First-principles data

We ran r2SCAN+rVV10 on the (0 1 0) surface of Al2 As3 Ga3 Sb2 in Cm (thickness t = 8.3 Å) and found that its VBM depth below vacuum is 5.15 eV.